Computed values

| crystal | symmetry | system | functional | result |
|---|---|---|---|---|
| FeCuSn4 | I4/mcm | 119Sn Mössbauer spectrum | r2SCAN | δ(Sn) relative to CaSnO3 or SnO2 2.23 mm/s; Sn quadrupole splitting -0.72 mm/s; EFG tensor eigenvalue Vzz for Sn 7.65 ×10²¹ V/m²; Sn-site field-gradient asymmetry parameter 0.94 |
| CuCr4O12 | C2 | - | r²SCAN+U | compression modulus 35 GPa |